Computed values

Formula	System	Method	Remark	C 1s core-level shift (CLS) referenced to the C atom with 3 H and one C as neighbors in an isolated AlMe2(OiPr) molecule [eV]	Initial-state part of the C 1s shift (relative to C bonded to 3 H and C in gaseous AlMe2(OiPr)) [eV]	Final-state (screening) part of the C 1s shift (relative to C bonded to 3 H and C in gaseous AlMe2(OiPr)) [eV]
(101)-oriented α-cristobalite SiO2 with a single-silanol surface concentration of 4.9 × 10¹⁴ cm⁻²	C atom (in C3H7AlO; bonded to 3 H and C; one of 2 alike) of the adsorbed product of the step O-AlMe(OiPr)* + H → O-Al(OiPr)* + CH4 (earlier: AlMe2(OiPr) monomer binds at O-H and loses Me as CH4), 0.61 nm⁻² coverage	r²SCAN ΔSCF on r²SCAN+rVV10 geometries	not checked against measurements; the product may have lower forms	-0.36	0.36	-0.72